Calculated properties

1. Cl/Ge(100)-(2×1) (two Cl per dimer, one on each atom), one impact of a neutral 50 eV Ar atom, impinging along the normal, 0.1 Å off the middle of the widest gap between top atoms, lateral distances 0.09 Å to Ge sitting 2.6 Å below the top and 1.91 Å to Ge sitting 4.0 Å below the top, 0 K slab, when the force on the projectile peaks: r²SCAN (remark: not checked against measurements; one trajectory, not a mean) potential energy relative to the slab at rest and the projectile at infinity 34.37 eV
2. bare monoclinic ZrO2(001), etch step HCl(g) → Cl (on 2 Zr) + H (on 1 O), with the surface's O-Zr formed (HCl splitting its H-Cl bond, starting over Zr and O), 1.07 nm² cell: HSE06-D3(BJ)//r2SCAN+rVV10 (remark: not checked against measurements; the surface is metastable, as it has a lower form) E(product) − E(separated reactants) -1.68 eV
3. Si self-diffusion along the Σ9 (114)[1-10] symmetric tilt grain boundary in diamond-cubic Si, charge state q = 0: r²SCAN (remark: not checked against measurements) silicon vacancy migration barrier in the [1-10] direction 1.27 eV, silicon vacancy migration barrier in the [22-1] direction 1.80 eV, energy barrier for migration of silicon self-interstitials parallel to [1-10] 0.41 eV, energy barrier for migration of silicon self-interstitials parallel to [22-1] 1.03 eV
4. surface reaction CH3CH2I_ads → CH2CH2I_ads + H_ads on Mo(110) with 5.3 × 10¹⁴ cm⁻² of preadsorbed I, 1.12 nm² of surface per periodic cell: harmonic transition-state theory on r2SCAN+rVV10//rev-vdW-DF2 (remark: the same calculation in rev-vdW-DF2 missed its lab check on clean surfaces' barriers; the barrier may be too high, as the path starts above the reactants' lowest state; any barrier to entering the layer is left out; the saddle is mainly another motion than the bond's breaking; further bonds break past the saddle) log10 γ (reaction probability per gas-phase collision with the surface, no blocking by the layer, 300 °C) -1.5
5. β-Si3N4(10-10) surface terminated with 4.5 NH2 and 4.5 NH per nm², band of the C-H stretch of CH3 bonded to N (the lower in wavenumber of 2 such; 3 modes per cell) at the reacting site after the step N-H* + Hf(NMe2)4 → N-Hf(NMe2)3* + HNMe2, cell covering 1.3 square nanometres: rev-vdW-DF2 (remark: not checked against measurements; the product may have lower forms) surface-normal component of the infrared intensity per cell 43 km/mol
6. a-In-Ga-O (cation ratio In:Ga = 1:5), Ga atom (bonded to 4 O; 3.68 Å from the defect) at an O vacancy (charge +2; the missing O was bonded to 1 In and 2 Ga; nearest metals Ga at 2.4 Å, Ga at 2.6 Å, In at 2.6 Å, In at 3.0 Å and Ga at 3.1 Å): r²SCAN (remark: such values missed their lab check; a learned potential made the glass; includes a lasting rearrangement of the glass; the sign means little, as η is near 1) C_Q(⁷¹Ga) -27.9 MHz, asymmetry parameter η of the electric field gradient tensor 0.94
7. columbium (Nb) (Im-3m), B–vacancy complex: RPBE on rescaled r2SCAN geometries (remark: not checked against measurements) log10 of the vacancy-to-host-atom ratio at which half of the boron is trapped at 100 °C -18.7, log10 of the vacancy-to-host-atom ratio at which half of the boron is trapped at 400 °C -11.2, log10 of the vacancy-to-host-atom ratio at which half of the boron is trapped at 800 °C -7.8
8. vitreous In2O3, one He atom: rev-vdW-DF2 on r2SCAN+rVV10 geometries (remark: not checked against measurements; a learned potential made the glass; in some cells a lower path may be missing) median permeation barrier over 5 cells (highest point on the lowest-barrier path through the glass, relative to the free gas) 1.91 eV, median E_a for diffusion (highest transition state on the easiest route through the glass vs. the most stable site, n = 5 cells) 1.40 eV
9. a rearranged form of amorphous Ta2O5 with OH, after adsorbing 3.1 HCl per nm², 1.27 nm² cell: r2SCAN+rVV10 (remark: from a provisional projection; one patch of a glass that a learned potential made; the starting surface has a lower form) mean Cl-Ta ICOHP for added Cl bonded to 1 Ta -4.66 eV, mean ICOBI per Cl–Ta bond, added Cl with 1 Ta neighbors 0.76
10. c-boron nitride, Fe(B) center, charge -1, spin 2, about D2d symmetry, nucleus: B with 4 N at 1.56 to 1.57 Å, 3.61 Å from the atom with the most spin, mean of 6 alike: DD-PBE0 on HSE06 geometries a_iso(¹¹B) -0.06 MHz, ¹¹B anisotropic hyperfine constant b (A∥ = a + 2b) 0.53 MHz, boron-11 quadrupole coupling constant (QCC) -0.17 MHz, net spin within the atom's Voronoi cell 0.000 electrons
11. the reaction Rh(cod)Cp(g) + 5/18 (CH3)3CNH2(g) → Rh(s) + cod(g) + 35/18 CH3CCH(g) + 5/18 HCN(g), cod: 1,5-cyclooctadiene: optB88-vdW//rev-vdW-DF2 (remark: this method missed its lab check, putting depositions too far uphill) ΔE_rxn (electronic) 3.61 eV, reaction free energy ΔG(T = 200 °C, p_i = 1 bar for each gas) 1.58 eV, reaction free energy ΔG(T = 300 °C, p_i = 1 bar for each gas) 1.19 eV, reaction free energy ΔG(T = 400 °C, p_i = 1 bar for each gas) 0.81 eV
12. polar orthorhombic (Pca21) HfO2 with Al on 6.25% of the cation sites and Mo on 3.12% of the cation sites, stress-free, one quasi-random Hf29Al2MoO64 cell, uniform polarization reversal with oxygen crossing the cation planes, through Pbcm: r2SCAN+rVV10 (remark: this method missed its lab check; real films switch at far lower fields) intrinsic switching field from the maximum slope of the energy path, forward 16.0 MV/cm, intrinsic E_c from the steepest slope of the path (backward) 15.3 MV/cm
13. α-cristobalite SiO2(101) with 4.9 single silanols per nm², reaction In-O-H* + InMe3 → In-O-InMe2* + CH4 (next cycle's ligand exchange; following O-H* + InMe3 → O-InMe2* + CH4 and then O-InMe2* + H2O → O-InMe(OH)* + CH4 and then O-InMe(OH)* + H2O → O-In(OH)2* + CH4; the grafted In is bonded to one O and one OH of the surface), 1.63 nm² cell: rev-vdW-DF2//r2SCAN+rVV10 (remark: not checked against measurements; other bonds change too; the reference surface relaxed to a lower form; the starting fragment isn't quite the equation's) energy of the separated products relative to the separated reactants -1.78 eV, pre-desorption reaction energy E_rxn (vs. separated reactants) -1.96 eV, gaseous product desorption energy 0.19 eV
14. reaction Ir(C2H4)2(Cp)* → Ir(cyclo[CCHCHCHCH])(C2H4)2* + H* on Ir(111) precovered with 3.7 NH per nm², 1.61 nm² of surface per periodic cell: harmonic transition-state theory on RPBE//rev-vdW-DF2 (remark: the layer has a lower arrangement that the search missed; the layer rearranges into a lower form than its reference; the search may have missed a lower arrangement of the layer; may be too fast, as any rise to the separated fragments isn't counted) log10 of the rate constant of the forward reaction in s⁻¹ at 200 °C 4.8, log10 of the rate constant of the forward reaction in s⁻¹ at 300 °C 6.2, log10 of the rate constant of the forward reaction in s⁻¹ at 400 °C 7.1
15. 4H-carborundum, Sc(Si)–S(C), 4H polytype, charge +1, on the C site with 4 Si at 1.89 Å and the Si site with 4 C at 1.88 to 1.89 Å, atom: C with 3 Si at 1.82 to 1.85 Å and 1 Sc at 2.07 Å, 2.1 Å from the defect: HSE06 ΔSCF on r2SCAN geometries (remark: such values missed their lab check) ΔE_B(C 1s) relative to the same site in the perfect lattice -0.73 eV, C 1s BE shift referenced to the mean over C sites in the pristine host -0.76 eV
16. trinickel aluminide (Ni3Al) (Pm-3m), V_Al–S complex: PBEsol on rescaled r2SCAN geometries (remark: not checked against measurements; run without spin, though r2SCAN would give the crystal moments) log10 of the vacancy-to-host-atom ratio at which half of the sulfur is trapped at 100 °C -44.0, log10 of the vacancy-to-host-atom ratio at which half of the sulfur is trapped at 400 °C -25.6, log10 of the vacancy-to-host-atom ratio at which half of the sulfur is trapped at 800 °C -17.0